DFT-PBE run on W₂NbHfC₃ (R3m), neutral W vacancy (6-fold site), 28-atom cell finished: density of states within about 0.4 eV of the Fermi level = 0.420 states/eV per atom
DFT-PBEsol run on VMg₂Br₆ (P3̄1m), Mg-site Ni, 1 in 6 finished: lattice constant a = 6.501 Å, lattice constant c = 5.897 Å, mean distance from the doped site to its 6 nearest neighbours = 2.564 Å, change in volume per atom = -1.969 %
RPBE run on CaPbTe2 (R-3m), (11-20) surface, 6.8 Å film (remark: doubtful: it includes the strain energy of another functional's geometry) finished: surface energy = 0.46 J/m²
DFT (LDA) run on BiAuO3 (Ama2), (010) surface, 19.8 Å film finished: ionization potential = 5.69 eV
SCAN run on theta-Al2O3 (C2/m), neutral Al vacancy (6-fold site), 30-atom cell finished: net spin moment of the cell = 3 μB, largest spin moment on one atom = 0.553 μB
revPBE run on PtNiAl2 (P4/mmm), (110) surface, 4.2 Å film finished: density of states within about 0.2 eV of the Fermi level = 0.606 states/eV per atom
PET-OMat-S+D3(BJ) (machine-learned potential) run on ε-InSe, atomically thin sheet, 2 layers finished: cleavage energy = 0.32 J/m²
LDA+U run on SnHfS₂Se₂ (P3m1), Sn-site vanadium, 1 in 4 (remark: doubtful) finished: net spin moment of the cell = 0.000 μB, largest spin moment on one atom = 0.005 μB